DFT (PBE) run on Sr3InO (space group Pm-3m) finished: formation energy = -1.29 eV/atom
r2SCAN+rVV10 run on Cd3AsAt3 (space group Pm) finished: formation energy = -0.38 eV/atom
r2SCAN+rVV10 run on RaThF6 (space group R-3m) finished: formation energy = -4.25 eV/atom
r2SCAN+rVV10 run on Fr2YBr5 (space group P4/mmm) finished: formation energy = -2.10 eV/atom
r2SCAN+rVV10 run on CaV2O5 (space group Pmmn) finished: formation energy = -2.95 eV/atom
HSE06 hybrid DFT run on CsSrTaO4 (space group Cmcm) finished: formation energy = -2.69 eV/atom
r2SCAN+U run on Na4CoO4 (space group Cmcm) finished: formation energy = -1.42 eV/atom
r2SCAN meta-GGA run on FeCoGaSi (space group F-43m) finished: formation energy = -0.17 eV/atom
r2SCAN+U run on MnVF4 (space group P21/c) finished: formation energy = -2.97 eV/atom
r2SCAN meta-GGA run on TcO(SO4)·H2O (space group P-1) finished: formation energy = -1.31 eV/atom
DFT (PBE) run on NaGd2CuS4 (space group R3m) finished: formation energy = -1.61 eV/atom
r2SCAN meta-GGA run on Li3AlCrN4 (space group P-42m) finished: formation energy = -0.64 eV/atom
r2SCAN+U run on MnThI6 (space group C2/m) finished: formation energy = -1.17 eV/atom
r2SCAN+rVV10 run on KReN2 (space group P63/mmc) finished: formation energy = -0.38 eV/atom
r2SCAN+D4 run on BOF (space group Pna21) finished: formation energy = -2.74 eV/atom [lab value: B3O3F3 (phase not stated): formation enthalpy -2454 kJ/mol (298.15 K, solution calorimetry)]
r2SCAN meta-GGA run on Ba4CrCoAs4 (space group P-1) finished: formation energy = -0.98 eV/atom
DFT (PBE) run on GaSeCl (space group Pnnm) finished: formation energy = -0.88 eV/atom
r2SCAN meta-GGA run on Ta3Co8Be3 (space group Fm-3m) finished: formation energy = -0.14 eV/atom
r2SCAN meta-GGA run on Li2MoO4 (space group C2/c) finished: formation energy = -2.28 eV/atom [lab value: Li2MoO4 (R-3): formation enthalpy -363.36 kcal/mol (298 K)]
r2SCANh run on Mg2SnSiP4 (space group I-42m) finished: formation energy = -0.44 eV/atom
DFT (PBEsol) run on ZrH3 (space group Pm-3n) finished: formation energy = -0.47 eV/atom
DFT (PBE) run on MnPt3Ge (space group P4/nmm) finished: formation energy = -0.41 eV/atom
r2SCAN+rVV10 run on Nb3TeI4Cl3 (space group P3m1) finished: formation energy = -1.05 eV/atom
r2SCAN meta-GGA run on Fe2Si3 (space group P-4c2) finished: formation energy = -0.17 eV/atom